DFT results

- olivine-type CaYGaO4 [Pnma], holes: r2SCAN + SOC highest power factor over relaxation time (300 K) 17 ×10¹⁰ W/(m K² s), highest power factor over relaxation time (600 K) 23 ×10¹⁰ W/(m K² s), highest power factor over relaxation time (900 K) 23 ×10¹⁰ W/(m K² s)
- Bi₂Hf₂Ni₄Sb₂Zr [I-42m], mobile holes (h⁺): r2SCAN + SOC (remark: The undoped crystal's own electrons and holes change the coefficient by 10 μV/K or more up to 10¹⁸ per cm³ at 600 K and up to 10¹⁹ at 900 K, and the second set's often at heavier doping and lower temperature too. Those values, of which some even have their sign reversed, hang on the gap, and on giving electrons and holes the same relaxation time. HSE06 gives these bands a gap of 0.61 eV) highest power factor over relaxation time (300 K) 8.8 ×10¹⁰ W/(m K² s), highest power factor over relaxation time (600 K) 20 ×10¹⁰ W/(m K² s), highest power factor over relaxation time (900 K) 33 ×10¹⁰ W/(m K² s)
- Mg(NO3)2 [Pa-3], holes: HSE06 + SOC (remark: The holes are so heavy that they may hop rather than move in bands, which the calculation assumes) highest power factor over relaxation time (300 K) 4.3 ×10¹⁰ W/(m K² s), highest power factor over relaxation time (600 K) 5.9 ×10¹⁰ W/(m K² s), highest power factor over relaxation time (900 K) 6.7 ×10¹⁰ W/(m K² s)
- strontium calcium phosphide Sr₈CaP₆ [R-3], mobile holes (h⁺): HSE06 + SOC highest power factor over relaxation time (300 K) 5.1 ×10¹⁰ W/(m K² s), highest power factor over relaxation time (600 K) 12 ×10¹⁰ W/(m K² s), highest power factor over relaxation time (900 K) 20 ×10¹⁰ W/(m K² s)